Calculated properties

Formula	Case	Method	Remark	A_iso(⁵³Cr) [MHz]	Axial part (A∥ − A_iso)/2 of the ⁵³Cr hyperfine tensor [MHz]
diamond cubic Si	substitutional Cr (Cr(Si)), charge 0, spin 1, about Td symmetry, nucleus: Cr with 4 Si at 2.44 to 2.45 Å, part of the defect and with the most spin	r²SCAN on HSE06 geometries	transition-metal guests' couplings missed their lab check; may be spin-contaminated; the orbital term is left out, and may be large; in a test radical the isotropic part was over 25% off the all-electron value	-11.7	0.00
β-Si3N4	Cr incorporated on the Si sublattice (Cr(Si)), charge -1, spin 3/2, about Cs symmetry, nucleus: Cr with 4 N at 1.89 to 1.91 Å, part of the defect and with the most spin	PBEsol on HSE06 geometries	transition-metal guests' couplings missed their lab check; the orbital term is left out, and may be large	19.9	5.76
sapphire (Al2O3)	Cr incorporated on the Al sublattice (Cr(Al)), charge 0, spin 3/2, about C3 symmetry, nucleus: Cr with 6 O at 1.94 to 1.99 Å, part of the defect and with the most spin	HSE06	transition-metal guests' couplings missed their lab check; the orbital term is left out, and may be large	29.9	-0.29